Simulation summary

Cs2Cu3Se3 in Cm, #8; PBEsol; formation enthalpy: -0.55 eV atom⁻¹
SrTl in Pm-3m, #221; r²SCAN; ρ: 7.22 g cm⁻³; cohesive energy (E_coh): 2.46 eV atom⁻¹; density of states at the Fermi energy: 0.52 per eV per atom
cristobalite-like GeSe2 in I-42d; GW (G0W0@r2SCAN); calculated bandgap energy: 2.78 eV [experimental value: GeSe2 (amorphous): optical gap 2.24 eV (298 K, approximate)]
LiNiSn in P63/mmc; PBEsol; formation enthalpy: -0.34 eV atom⁻¹
K5AuO2I2 in Pbam, #55; at 0 K, the Pockels tensor; largest clamped electro-optic coefficient: 0.00 pm/V; n³r^S/ε in the optimum orientation (ε ∥ applied field): 0.00 pm/V; largest n³r at constant strain: 0.00 pm/V
Ba2Sn in Pnma, #62; r2SCAN+rVV10; conduction-band effective mass: 0.31 m0
CsCl-type SrCd; r²SCAN; total magnetic moment per atom: 0.00 Bohr magnetons per atom
BaSn2Ge2Te5 in C2/m, temperature: 300; PET-OMAD, anharmonic (SCPH), static frequency at 300 K (on a structure that the potential relaxed and DFT didn't); static-limit frequency of the softest q = 0 optical phonon at 300 K from SCPH with a machine-learned force field: -34 1/cm
MgSb2I2 in R-3m, temperature: 300, bands: hse06, carriers: holes, doping: 19; strained cells' stresses (r2SCAN+rVV10); longitudinal modulus used as AMSET input: 34 GPa
ThSbTe in P4/nmm, #129; r2SCAN+rVV10; ρ: 8.95 g cm⁻³; decomposition energy (negative if stable): -50 meV atom⁻¹; cohesive energy (E_coh): 5.11 eV atom⁻¹; density of states at the Fermi energy: 0.43 per eV per atom
elpasolite K2NaAlF6; HSE06, on the structure from r2SCAN, of the electrons alone, at long wavelengths; refractive index from the HSE06 hybrid functional: 1.383; birefringence Δn calculated with HSE06: 0.000 [experimental value: refractive index 1.376 (elpasolite, at 589 nm)]
Tm2NiAs2 in P63/mmc, #194; r²SCAN; formation enthalpy: -1.40 eV atom⁻¹
BaPbBr2F2 in P4mm, #99; Pollmann-Büttner model on r2SCAN+rVV10, with the ions' screening; direct exciton binding energy including phonon screening: 0.0831 eV; radius of the direct exciton with lattice screening: 6.5 Å
SrNi2Ga5 in Immm, #71; r²SCAN; calculated bandgap energy: 0.00 eV
TlCuSnS3 in P-31m, temperature: 300; Boltzmann equation in PET-MAD, on a structure that the potential relaxed and DFT didn't; wave-like tunneling fraction of κL at 300 K from the Boltzmann transport equation with a machine learning potential: 15 %; four-phonon scattering rate normalized to the total rate for heat-carrying phonons at 300 K (BTE with MLP force constants): 18 %; thermal-conductivity-weighted median phonon mean free path at 300 K from the BTE with a machine-learning interatomic potential: 6.1 nm
KBaP in F-43m; HSE06; calculated smallest direct gap: 2.01 eV